Simulation summary

Li4ZrS4 (I-42m) by WC → θD from elastic constants 283.3 K
MnMoP2 (P63/mmc) by DFT (r2SCAN) → θD from elastic constants 571.8 K
tetragonal Ru2NiSn (P4/mmm) by DFT (LDA) → θD from elastic constants 432.3 K
orthorhombic MgCrMn2B4 (Pmmm) by hybrid DFT (HSE06) → θD from elastic constants 871.3 K